First-principles data

According to r2SCAN+rVV10, ScB3C3 (space group P6322) has a theoretical band gap of 0.00 eV.
According to r2SCAN+rVV10, Hf5Te4 (space group I4/m) has a formation energy of -0.74 eV per atom.